At the evGW0@r2SCAN level, B2 N1 P1 in P-4m2, #115 (+3% equibiaxial strain in (110)) shows a calculated energy band gap of 1.88 eV. At the DD-PBE0 level, Al3 As2 Sb1 in I-4m2, #119 (+1.5% equibiaxial strain in (110)) shows a calculated energy band gap of 1.50 eV. According to HISS, Ca1 I6 Mg1 Tl2 in Pm, #6 has a calculated energy band gap of 3.77 eV. According to r2SCAN+SOC, Al2 In1 Zn2 in I4/mmm, #139 has a calculated energy band gap of 0.00 eV.